First-principles data

Compound; Space group; System; Functional; Result
Pt2CsFr3H4; #38; biaxially strained by +3% in the (100) plane; r²SCAN; volume 28.9 Å³/atom
CuAgZr; #107; -; GGA-PBEsol; formation energy -0.09 eV/atom